First-principles data

compound; symmetry; case; theory; remark; result
HgSnSTe; C2/m; -; r2SCAN; -; calculated E_gap 0.0 eV
NbRhCu4; #216; -; r2SCAN; -; "isotropically averaged Drude plasma energy 2.175 eV; orientation-averaged ρλ product 41.41 10⁻¹⁶ Ω m²"
Ga4AlP3As2; R3m; +1.5% biaxial strain in the (10-10) plane; PBEsol; doubtful; "mean electronic dielectric constant ε∞ 11.34; long-wavelength refractive index n∞ averaged over polarisation directions 3.368"
Mg3Zn3S2Te3Se; #8; uniaxially strained by +2% along [010]; r2SCAN; without LO-TO splitting; highest-frequency Γ mode without LO–TO splitting 325 cm^-1